DFT results

Cu3O2(O2) (space group P-1), (001) surface by r2SCAN+U+rVV10 -> ionization potential 5.00 eV
LiBa3Cu2Se3F3 (space group Pmmn), (012) surface by r²SCAN -> ionization potential 3.27 eV